bare W(110), reaction MoO2(acac)2 → C10H13MoO6* + H* (by C-H scission; MoO2(acac)2 = bis(acetylacetonato)dioxomolybdenum) at a full inhibitor layer of acetylacetone (enol) (bound by Hacac → C5H7O2* + ½ H2; 2.7 per nm²), less one molecule per cell,, 1.48 nm² cell by r2SCAN+rVV10 -> Bader net atomic charge of the reacting W at the saddle point 0.24 e, Bader net atomic charge of the reacting C at the saddle point -0.15 e, Bader net atomic charge of the reacting H at the saddle point -0.17 e
amorphous WO3 slab with a surface OH density of 4.1 per nm², modeling the native oxide on tungsten, reaction MoCl5 → MoCl4* + Cl* at a full inhibitor layer of ethanol (bound by EtOH + OH* → C2H5O* + H2O; 3.4 per nm²), A = 1.46 nm² per cell by r2SCAN+rVV10 (remark: one patch of a glass that a learned potential made) -> Bader net atomic charge of the reacting W at the saddle point 2.99 e, Bader net atomic charge of the reacting O at the saddle point -1.01 e, Bader net atomic charge of the reacting Mo at the saddle point 2.21 e, Bader net atomic charge of the reacting Cl at the saddle point -0.55 e
bare WC(0001), W-terminated, reaction Hf(NEtMe)4 → C12H31HfN4* + H* (by C-H scission; Hf(NEtMe)4 = tetrakis(ethylmethylamido)hafnium), A = 0.88 nm² per cell by r2SCAN+rVV10 (remark: crowded by its periodic images) -> Bader net atomic charge of the reacting W at the saddle point 0.96 e, Bader net atomic charge of the reacting C at the saddle point -0.24 e, Bader net atomic charge of the reacting H at the saddle point -0.16 e